DFT results

## β-ZrF₄ (100) surface, ligand transfer F* + SiBr4 → Br* + SiFBr3, which hands Br to a top Zr atom (originally bonded to 6 F), 1.54 nm² supercell
r2SCAN+rVV10 results
Br-Zr separation at the saddle point (bond formed in the reaction): 2.79 Å
Si-F separation at the saddle point (bond formed in the reaction): 1.83 Å
interatomic Si-Br distance in the activated complex (bond cleaved by the reaction): 2.56 Å
interatomic F-Zr distance in the activated complex (bond cleaved by the reaction): 2.12 Å
lower bound on the magnitude of the transition-state imaginary frequency: 32 cm-1